Simulation summary

Task: estimate the DFT-r2SCAN result for TaPt2B (Pnma).
Answer: formation energy -0.54 eV/atom

Q: What does DFT-PBEsol give for the palladium copper antimonide PdCu2Sb2 (P63/mmc, hexagonal)?
A: The formation energy is -0.18 eV/atom.

Task: estimate the DFT-r2SCAN result for CaMnTe2 (P4/nmm).
Answer: formation energy -1.20 eV/atom

Q: What does r2SCAN+rVV10 give for C15 Co2Nb?
A: The formation energy is -0.07 eV/atom.
Measurements on it find a formation enthalpy of -0.198 eV/atom (298 K).